According to HSE06, Rh on Pb's site in Pb2ZrTiO6 (R3m) (on the 3a site with 9 O neighbours at a mean 2.77 Å) has a shortest Rh–O bond length, q = +1 of 1.90 Å, an off-center displacement of Rh (charge state +1) of 0.86 Å, a shortest Rh–O bond length, q = 0 of 2.05 Å, an off-center displacement of Rh (charge state 0) of 1.69 Å, a shortest Rh–O bond length, q = -1 of 2.07 Å and an off-center displacement of Rh (charge state -1) of 1.56 Å.
At the HSE06 level, Al-site Rh (Rh_{Al}) in YAG (yttrium aluminum garnet) (site 16a, first coordination shell 6 × O, average site–O distance 1.92 Å) shows a shortest Rh–O bond length, q = -1 of 2.08 Å, an off-center displacement of Rh (charge state -1) of 0.00 Å, a shortest Rh–O bond length, q = -2 of 2.26 Å and an off-center displacement of Rh (charge state -2) of 0.09 Å.
According to DD-RSH-CAM, Cu-site Rh (Rh_{Cu}) in cubic copper(I) oxide (Cu₂O) (Pn-3m, cubic) (remark: this charge state isn't settled) has a shortest Rh–O bond length, q = -1 of 2.05 Å and an off-center displacement of Rh (charge state -1) of 0.00 Å.